Computed values

Q: What does CCSD(T)//ωB97X-D3(BJ) give for the gas-phase ion-pair dissociation e⁻ + As2H4 → AsH2AsH⁺ + H⁻ + e⁻ (parent molecule: diarsane) (remark: not checked against measurements)?
A: The thermochemical threshold energy at 0 K is 10.35 eV.

Q: What does B2GP-PLYP-D3(BJ)//ωB97X-D3(BJ) give for the gas-phase dissociative ionization e⁻ + InH3(PMe3) → InH3⁺ (as loosely held pieces) + PMe3 + 2 e⁻ (remark: not checked against measurements)?
A: The thermochemical threshold energy at 0 K is 10.42 eV.

Q: What does B2GP-PLYP-D3(BJ)//ωB97X-D3(BJ) give for the gas-phase dissociative ionization e⁻ + SnCl2(NEtMe) → SnCl(NEtMe)⁺ + Cl + 2 e⁻ (remark: not checked against measurements)?
A: The thermochemical threshold energy at 0 K is 9.94 eV.

Task: estimate the ωB97M-V//ωB97X-D3(BJ) result for the gas-phase dissociative electron attachment e⁻ + In(hmds) → In⁻ + hmds (hmds: bis(trimethylsilyl)amido) (remark: not checked against measurements; an atom's spin-orbit lowering may be too small).
Answer: thermochemical threshold energy at 0 K 3.26 eV

Q: What does B2GP-PLYP-D3(BJ)//ωB97X-D3(BJ) give for the gas-phase ion-pair dissociation e⁻ + CF3Br → CF2Br⁺ + F⁻ + e⁻ (remark: not checked against measurements)?
A: The thermochemical threshold energy at 0 K is 10.09 eV.

Q: What does PBE0-D3(BJ)//ωB97X-D3(BJ) give for the gas-phase ion-pair dissociation e⁻ + C2HF5 → CF3CHF⁺ + F⁻ + e⁻ (parent molecule: pentafluoroethane) (remark: not checked against measurements)?
A: The thermochemical threshold energy at 0 K is 11.36 eV.

Q: What does ωB97M-V//ωB97X-D3(BJ) give for OH⁻ formation from MoF4(OH) by gas-phase DEA with loss of neutral MoF4 (remark: not checked against measurements)?
A: The thermochemical threshold energy at 0 K is 1.56 eV.

Q: What does CCSD(T)//ωB97X-D3(BJ) give for the gas-phase electron-impact dissociative ionization e + PtBr4 → PtBr3⁺ + Br + 2e (remark: not checked against measurements; a ground state's spin is unsure)?
A: The thermochemical threshold energy at 0 K is 11.06 eV.

Q: What does r2SCAN-D4//ωB97X-D3(BJ) give for the gas-phase dissociative electron attachment e⁻ + AlCpCl2 → AlCpCl + Cl⁻ (remark: not checked against measurements)?
A: The thermochemical threshold energy at 0 K is 1.18 eV.

Task: estimate the ωB97M-V//ωB97X-D3(BJ) result for the gas-phase dissociative electron attachment e⁻ + isoprene → CH3C(CH2)CCH2 + H⁻ (parent molecule: 2-methyl-1,3-butadiene) (remark: not checked against measurements).
Answer: thermochemical threshold energy at 0 K 3.47 eV

Q: What does PBE0-D3(BJ)//ωB97X-D3(BJ) give for the ionizing electron–As(SH)3 collision producing As(SH)2 + SH⁺ + 2e in the gas phase (remark: not checked against measurements)?
A: The thermochemical threshold energy at 0 K is 12.81 eV.

Task: estimate the PBE0-D3(BJ)//ωB97X-D3(BJ) result for the gas-phase dissociative electron attachment e⁻ + MoCpF2 → MoF2 + Cp⁻ (remark: not checked against measurements; a ground state's spin is unsure).
Answer: thermochemical threshold energy at 0 K 1.80 eV

Task: estimate the ωB97M-V//ωB97X-D3(BJ) result for the Ge(SH)⁺ + SH⁻ channel in the electron-impact ion-pair dissociation of gas-phase Ge(SH)2 (remark: not checked against measurements).
Answer: thermochemical threshold energy at 0 K 8.24 eV

Q: What does B2GP-PLYP-D3(BJ)//ωB97X-D3(BJ) give for the gas-phase DEA reaction WO(NH2)2 + e⁻ → W(NH2)2 + O⁻ (remark: not checked against measurements; a ground state's spin is unsure)?
A: The thermochemical threshold energy at 0 K is 6.93 eV.

Q: What does r2SCAN-D4//ωB97X-D3(BJ) give for the gas-phase ion-pair formation e⁻ + Mo(NtBu)2(NH2)2 → Mo(NtBu)2(NH2)⁺ + NH2⁻ + e⁻ (remark: not checked against measurements)?
A: The thermochemical threshold energy at 0 K is 9.49 eV.

Task: estimate the r2SCAN-D4//ωB97X-D3(BJ) result for the gas-phase ion-pair dissociation e⁻ + SbHCl2 → SbCl2⁺ + H⁻ + e⁻ (remark: not checked against measurements).
Answer: thermochemical threshold energy at 0 K 10.17 eV